ωB97M-V/C-PCM//B3LYP-D4 run on the aqueous cleavage of the Si-O bond of Si-OH at a corner of the cage Si4O6, whose other corners bear H (a cluster model of SiO2) by HF2⁻, 3 further explicit waters, etchant at 1 mol/L, associative path (remark: this method missed its lab check) finished: Gibbs energy of the first transition state relative to the separated reactants (Si-F forms, 25 °C) = 35.2 kJ/mol, Gibbs energy of the second transition state relative to the separated reactants (Si-F forms and 3 H transfers, 25 °C) = 37.7 kJ/mol, Gibbs energy of the second intermediate relative to the separated reactants (adduct, 25 °C) = -20.6 kJ/mol, Gibbs energy of the third transition state relative to the separated reactants (Si-O breaks, 25 °C) = 5.7 kJ/mol
PBE0-D3(BJ)/SMD//B3LYP-D4 run on HF₂⁻ etching step breaking the Si-H bond of SiH-H on an edge of a ten-atom silicon cage cluster (H-capped, (100)-face-like), aqueous, 3 additional explicit water molecules, 1 M etchant, associative mechanism (remark: this method missed its lab check) finished: Gibbs energy of the first transition state relative to the separated reactants (Si-F forms and 2 H transfers, 25 °C) = 71.1 kJ/mol
r²SCAN-D4/SMD//B3LYP-D4 run on Ge–O bond-breaking reaction in aqueous OH⁻ etching of SiGe oxide, modeled by the Ge(OH)₂F-OSiH₃ cluster, 3 additional explicit water molecules, 1 M etchant, associative mechanism (remark: this method missed its lab check; no saddle was found, so a constrained structure stands in for it; in ωB97M-V/SMD it lies below a neighboring minimum, so is no barrier from that side) finished: Gibbs energy of the first transition state relative to the separated reactants (Ge-O forms, 25 °C) = -16.3 kJ/mol
ωB97M-V/SMD//B3LYP-D4 run on water attack on the Si-O bond of Si(OH)₃-OH, assisted by H₂SO₄, in aqueous solution, 1 M pre-complexed etchant, +3 explicit H2O, associative route (remark: this method missed its lab check; in ωB97M-V/SMD it lies below a neighboring minimum, so is no barrier from that side) finished: Gibbs energy of the first transition state relative to the separated reactants (Si-O forms and H transfer, 25 °C) = 51.1 kJ/mol, Gibbs energy of the second transition state relative to the separated reactants (H transfer, 25 °C) = 52.9 kJ/mol
PBE0-D3(BJ)/SMD//B3LYP-D4 run on aqueous cleavage of the Ga-N bond of [Ga(OH)3-NH2]⁻ (a cluster model of GaN in an alkali) by F⁻, 3 additional explicit H₂O, etchant at 1 mol L⁻¹, path starting with binding of the new group at the metal center (remark: this method missed its lab check; continuum solvation is poor at so high a charge; includes the metal's uptake of water; the metal may hold too few waters) finished: Gibbs energy of the first transition state relative to the separated reactants (Ga-F forms, 25 °C) = 52.6 kJ/mol
LC-ωPBE-D3(BJ)/SMD//B3LYP-D4 run on the aqueous oxidation of the Si-Si bond of Si(SiH3)2F-SiH3 (a cluster model of silicon) by peracetic acid with HF, 3 further explicit waters, etchant at 1 mol/L, its parts already together, multistep oxidation (remark: this method missed its lab check; in ωB97M-V/SMD it lies below a neighboring minimum, so is no barrier from that side) finished: Gibbs energy of the first transition state relative to the separated reactants (Si-O forms and H transfer, 25 °C) = 36.8 kJ/mol
LC-ωPBE-D3(BJ)/SMD//B3LYP-D4 run on Si-C bond rupture in the SiF₃-CH₂F model cluster by OH⁻(aq), representing a pristine or plasma-processed low-k film, 3 additional explicit water molecules, 1 M etchant, associative mechanism (remark: this method missed its lab check; no saddle was found, so a constrained structure stands in for it) finished: Gibbs energy of the first transition state relative to the separated reactants (Si-O forms and H transfer, 25 °C) = 37.5 kJ/mol
PBE0-D3(BJ)/SMD//B3LYP-D4 run on acid-promoted hydrolysis of the Si–C linkage in SiF₃–CH₂CH₂SiH₃ (model compound for SiC or SiCO) with aqueous H₃O⁺, 3 additional explicit water molecules, 1 M etchant, associative mechanism (remark: this method missed its lab check; in ωB97M-V/SMD it lies below a neighboring minimum, so is no barrier from that side; probably too high, as the hydronium must stay beside the bond) finished: Gibbs energy of the first transition state relative to the separated reactants (Si-O forms, 25 °C) = 64.3 kJ/mol
LC-ωPBE-D3(BJ)/SMD//B3LYP-D4 run on the aqueous oxidation of the Si-Si bond of SiF3-Si(SiH3)(GeH3)2 (a cluster model of SiGe) by HO2⁻, 3 further explicit waters, etchant at 1 mol/L, multistep oxidation (remark: this method missed its lab check; no saddle was found, so a constrained structure stands in for it) finished: Gibbs energy of the first transition state relative to the separated reactants (Si-O forms, 25 °C) = 28.3 kJ/mol
ωB97M-V/SMD//B3LYP-D4 run on reaction of aqueous HF₂⁻ with Si(SiH₃)₃-Cl (a cluster model of Si after halogen etching) that breaks the Si-Cl bond, 4 additional explicit water molecules, 1 M etchant, associative mechanism (remark: this method missed its lab check; no saddle was found, so a constrained structure stands in for it) finished: Gibbs energy of the first transition state relative to the separated reactants (Si-F forms, 25 °C) = 20.5 kJ/mol, Gibbs energy of the second transition state relative to the separated reactants (Si-Cl breaks, 25 °C) = -13.9 kJ/mol
ωB97M-V/C-PCM//B3LYP-D4 run on In–Sb bond cleavage in In(OH)₂(H₂O)-SbH₂ (a cluster model of InSb) by HBr in aqueous solution, reactants plus 3 explicit H2O, preformed etchant complex conc. 1 M, incoming group attaches to the metal first (remark: this method missed its lab check; the vibrations don't confirm a saddle; includes the metal's uptake of water; the metal may hold too few waters) finished: Gibbs energy of the first transition state relative to the separated reactants (In-Br forms, 25 °C) = -69.1 kJ/mol
r²SCAN-D4/SMD//B3LYP-D4 run on aqueous-phase attack of H2O on the oxide of SiGe (modeled by the Ge(OH)₃-OSiH₃ cluster) with rupture of the Ge–O bond, 1 extra explicit H2O, pure water, associative mechanism (remark: this method missed its lab check; in ωB97M-V/SMD it lies below a neighboring minimum, so is no barrier from that side) finished: Gibbs energy of the first transition state relative to the separated reactants (Ge-O forms, 25 °C) = 27.1 kJ/mol
ωB97M-V/SMD//B3LYP-D4 run on Si(OH)₃-OH(aq) hydrolysis via Si–O scission, associative mechanism, in pure water, 6 extra water molecules treated explicitly (remark: this method missed its lab check; in ωB97M-V/SMD it lies below a neighboring minimum, so is no barrier from that side) finished: Gibbs energy of the first transition state relative to the separated reactants (Si-O forms and H transfer, 25 °C) = 71.5 kJ/mol
r²SCAN-D4/SMD//B3LYP-D4 run on oxalic-acid-induced cleavage of the Zn-O bond in the Zn(OH)(H₂O)₂-OZn(OH)(H₂O)₂ cluster model of an In, Ga, Zn or Sn oxide (e.g. IGZO or ITO), in aqueous solution, 3 additional explicit H₂O, etchant at 1 mol L⁻¹, path starting with binding of the new group at the metal center (remark: this method missed its lab check; includes the metal's uptake of water; the metal may hold too few waters; forms with a further bridge, which can be much lower, were left out) finished: Gibbs energy of the first transition state relative to the separated reactants (Zn-O forms, 25 °C) = -78.5 kJ/mol
ωB97M-V/SMD//B3LYP-D4 run on aqueous Ge–Si oxidation reaction between H₂O₂ and the GeH₂(SiH₃)–SiH₃ molecular cluster model of SiGe, 4 additional explicit water molecules, 1 M etchant, stepwise oxidation (remark: this method missed its lab check; no saddle was found, so a constrained structure stands in for it) finished: Gibbs energy of the first transition state relative to the separated reactants (Si-O forms, 25 °C) = 104.7 kJ/mol
r²SCAN-D4/SMD//B3LYP-D4 run on solution-phase Si-Si bond oxidation of SiH(SiH₃)₂-SiH₃ (Si cluster model, oxidizer: H₂O₂, solvent: water), 4 additional explicit water molecules, 1 M etchant, stepwise oxidation (remark: this method missed its lab check; no saddle was found, so a constrained structure stands in for it) finished: Gibbs energy of the first transition state relative to the separated reactants (Si-O forms, 25 °C) = 91.4 kJ/mol
PBE0-D3(BJ)/SMD//B3LYP-D4 run on Si(SiH₃)₂F-SiH₃ + HF₂⁻ + NH₄⁺ (aqueous Si–Si cleavage, Si cluster model), 1 M pre-complexed etchant, +3 explicit H2O, associative route (remark: this method missed its lab check; no saddle was found, so a constrained structure stands in for it) finished: Gibbs energy of the first transition state relative to the separated reactants (Si-F forms and H transfer, 25 °C) = 47.8 kJ/mol
ωB97M-V/C-PCM//B3LYP-D4 run on solution-phase Si-Si bond oxidation of Si(SiH₃)(OH)₂-SiH₃ (Si cluster model, oxidizer: H₂O₂, solvent: water), 2 additional explicit water molecules, 1 M etchant, stepwise oxidation (remark: this method missed its lab check; in ωB97M-V/SMD it lies below a neighboring minimum, so is no barrier from that side) finished: Gibbs energy of the first transition state relative to the separated reactants (Si-O forms and 2 H transfers, 25 °C) = 85.6 kJ/mol, Gibbs energy of the second transition state relative to the separated reactants (H transfer, 25 °C) = 78.2 kJ/mol
ωB97M-V/C-PCM//B3LYP-D4 run on aqueous cleavage of the Sn-O bond of Sn(CH3)(OH)2-OSn(OH)2CH3 (a cluster model of a tin-oxo resist) by acetic acid, 3 additional explicit H₂O, etchant at 1 mol L⁻¹, path starting with binding of the new group at the metal center (remark: this method missed its lab check; the vibrations don't confirm a saddle; includes the metal's uptake of water; the metal may hold too few waters; forms with a further bridge, which can be much lower, were left out) finished: Gibbs energy of the first transition state relative to the separated reactants (Sn-O forms and H transfer, 25 °C) = -18.0 kJ/mol
LC-ωPBE-D3(BJ)/SMD//B3LYP-D4 run on OH⁻-mediated Ge–Si bond breaking with N(CH₃)₄⁺ participation in the SiGe model compound Ge(SiH₃)₃-SiH₃ in water, extra explicit H2O: 3, etchant: 1 mol/L, preassociated, pathway: direct, no adduct (remark: this method missed its lab check; in ωB97M-V/SMD it lies below a neighboring minimum, so is no barrier from that side) finished: Gibbs energy of the first transition state relative to the separated reactants (Ge-O forms and Ge-Si breaks, 25 °C) = 123.7 kJ/mol
r²SCAN-D4/SMD//B3LYP-D4 run on aqueous Ga–P oxidation reaction between H₂O₂ and the GaCl₂(H₂O)–PH₂ molecular cluster model of GaP, 3 additional explicit water molecules, 1 M etchant, stepwise oxidation (remark: this method missed its lab check; includes the metal's uptake of water; the metal may hold too few waters) finished: Gibbs energy of the first transition state relative to the separated reactants (H transfer, 25 °C) = 41.6 kJ/mol, Gibbs energy of the first intermediate relative to the separated reactants (with the bond whole and no new group other than water on the metal, 25 °C) = 8.1 kJ/mol, Gibbs energy of the second transition state relative to the separated reactants (Ga-O forms and 3 H transfers, 25 °C) = 40.3 kJ/mol, Gibbs energy of the second intermediate relative to the separated reactants (with the bond whole and a new group other than water on the metal, 25 °C) = 6.0 kJ/mol, Gibbs energy of the third transition state relative to the separated reactants (P-O forms, Ga-P breaks, O-O breaks and H transfer, 25 °C) = 36.6 kJ/mol
r²SCAN-D4/SMD//B3LYP-D4 run on Ti–O bond cleavage in Ti(OH)₃-OTi(OH)₃ (a cluster model of TiO₂) by H₂SO₄ in aqueous solution, reactants plus 3 explicit H2O, preformed etchant complex conc. 1 M, incoming group attaches to the metal first (remark: this method missed its lab check; no saddle was found, so a constrained structure stands in for it; includes the metal's uptake of water; the metal may hold too few waters; forms with a further bridge, which can be much lower, were left out) finished: Gibbs energy of the first transition state relative to the separated reactants (Ti-O forms, 25 °C) = -19.0 kJ/mol
ωB97M-V/C-PCM//B3LYP-D4 run on aqueous H₂O₂ oxidation of Si–H in Si(SiH₃)₂F-H with NH₃ present, a cluster model of Si, 3 additional explicit water molecules, 1 M preassociated etchant, stepwise oxidation (remark: this method missed its lab check; no saddle was found, so a constrained structure stands in for it) finished: Gibbs energy of the first transition state relative to the separated reactants (Si-O forms and H transfer, 25 °C) = 40.0 kJ/mol
PBE0-D3(BJ)/SMD//B3LYP-D4 run on Si–N bond cleavage by aqueous OH⁻ in the silicon nitride cluster model Si(NH₂)₃-NH₂, 1 further explicit water, etchant at 1 mol/L, associative path (remark: this method missed its lab check; with so few waters the separated reactants lie too high, so the etchant seems too reactive) finished: Gibbs energy of the first transition state relative to the separated reactants (Si-O forms, 25 °C) = 67.8 kJ/mol, Gibbs energy of the first intermediate relative to the separated reactants (adduct, 25 °C) = 36.6 kJ/mol, Gibbs energy of the second intermediate relative to the separated reactants (adduct, 25 °C) = 26.9 kJ/mol, Gibbs energy of the third intermediate relative to the separated reactants (adduct, 25 °C) = 25.3 kJ/mol, Gibbs energy of the third transition state relative to the separated reactants (Si-N breaks, 25 °C) = 37.8 kJ/mol, Gibbs energy of the product complex relative to the separated reactants (25 °C) = -33.5 kJ/mol